Computed values

- (110)-oriented Cu10Si3 surface in P-43m, #215: DFT (r2SCAN) vacuum work function 4.8 eV
- Cs2Se6O12(SeO4) in P3, #143: DFT (r2SCAN) ρ_calc 3.19 g/cm3, energy relative to competing phases 51 meV/atom, energy of cohesion 3.47 eV per atom
- Ce2CdN2Se2 in P42/nmc: strained cells' stresses (r2SCAN) longitudinal elastic constant supplied to AMSET 125 GPa
- Nb4CN2 in I4/mmm, #139, spin-orbit: if heavy: anisotropic Eliashberg theory in r2SCAN anisotropic Migdal–Eliashberg critical temperature Tc (r²SCAN, SOC-corrected where applicable) 13.0 K
- (100)-oriented TlPdF5 surface in P2_12_12_1, #19: DFT (r2SCAN) specific surface energy 0.1 J/m^2
- Be3TiO5 in P21: DFT (r2SCAN) bulk modulus 159 GPa
- orthorhombic LaInO3 in Pnma, #62: DFT (r2SCAN) calculated bandgap energy 3.5 eV
- ZrNb2C3 in P-3m1: linear response in r2SCAN EPC constant λ 0.71